1. Hg1 Pb1 S2 (C2/m): WC density of electronic states g(E) within roughly 0.2 eV on either side of the Fermi level 0.057 states/eV per atom
2. PdAu2In (P3m1), -2.25% uniaxial strain along [11-20], other dimensions held: WC density of electronic states g(E) within roughly 0.2 eV on either side of the Fermi level 0.347 states/eV per atom, average electron speed at the Fermi level 7.627 10⁵ m/s, E$_{strained}$ − E$_{unstrained}$ 4.091 meV per atom, uniaxial tensile stress (negative in compression) -3.006 GPa
3. Ni2 Pd6 Ta1 (C2/m): DFT (r2SCAN) density of electronic states g(E) within roughly 0.2 eV on either side of the Fermi level 0.842 states/eV per atom
4. Co1 Ge1 Si1 Y1 (Cmcm): DFT-PBEsol density of electronic states g(E) within roughly 0.2 eV on either side of the Fermi level 0.470 states/eV per atom
5. MgY2 (I4/mmm), +0.75% biaxial strain in the (100) plane: mTASK density of electronic states g(E) within roughly 0.2 eV on either side of the Fermi level 0.822 states/eV per atom, average electron speed at the Fermi level 3.085 10⁵ m/s
6. AuCu2Li (I-4m2), on the lattice of AuCu2Mg: DFT (LDA) density of electronic states g(E) within roughly 0.2 eV on either side of the Fermi level 0.289 states/eV per atom, average electron speed at the Fermi level 9.322 10⁵ m/s
7. Cu5 Pt3 (P4/mmm): DFT-PBEsol density of electronic states g(E) within roughly 0.2 eV on either side of the Fermi level 0.607 states/eV per atom
8. Ge5 Nb2 Si1 Ta1 (C2): DFT (r2SCAN) density of electronic states g(E) within roughly 0.2 eV on either side of the Fermi level 0.356 states/eV per atom, G$_{VRH}$ 122.3 GPa, aggregate Young's modulus Y (VRH) 293.2 GPa, ν (Hill average) 0.199, longitudinal wave velocity of the polycrystalline aggregate 6.071 km/s, isotropic aggregate V$_{S}$ 3.722 km/s
9. Ga4 Mo1 V1 Zr1 (I-4m2): hybrid DFT (HSE06) density of electronic states g(E) within roughly 0.2 eV on either side of the Fermi level 0.406 states/eV per atom
10. Al2 Cu4 Ni1 (R-3m), +1.6% uniaxial deformation along [11-20]: DFT (r2SCAN) density of electronic states g(E) within roughly 0.2 eV on either side of the Fermi level 0.355 states/eV per atom, E$_{strained}$ − E$_{unstrained}$ 0.900 meV per atom, uniaxial tensile stress (negative in compression) 1.688 GPa
11. F6 N1 O2 Pt1 (Cmmm): MN15-L density of electronic states g(E) within roughly 0.2 eV on either side of the Fermi level 0.506 states/eV per atom, spin polarisation near the Fermi level -97.36 %, maximum local spin moment 0.502 μB
12. AlBiS (Cmc21), -3% biaxial strain in the (001) plane, other dimensions held: DFT-PBEsol density of electronic states g(E) within roughly 0.2 eV on either side of the Fermi level 0.125 states/eV per atom, avg. in-plane stress (+ = tension) -3.521 GPa
13. Mg1 O1 Sr3 (Pm-3m): r²SCAN+rVV10 density of electronic states g(E) within roughly 0.2 eV on either side of the Fermi level 0.708 states/eV per atom
14. Y2O (P-3m1), on the lattice of Sc2O: HSE12s density of electronic states g(E) within roughly 0.2 eV on either side of the Fermi level 0.613 states/eV per atom, average electron speed at the Fermi level 3.396 10⁵ m/s
15. Al1 V2 (Fmmm): hybrid DFT (HSE06) density of electronic states g(E) within roughly 0.2 eV on either side of the Fermi level 0.483 states/eV per atom, average electron speed at the Fermi level 4.766 10⁵ m/s, G$_{VRH}$ 81.32 GPa, aggregate Young's modulus Y (VRH) 211.0 GPa, relative total energy (I4/mmm phase taken as zero) 46.15 meV per atom, ν (Hill average) 0.297
16. ordered La$_{2}$AgIn$_{0.5}$Ga$_{0.5}$ (R-3m): BEEF-vdW density of electronic states g(E) within roughly 0.2 eV on either side of the Fermi level 1.105 states/eV per atom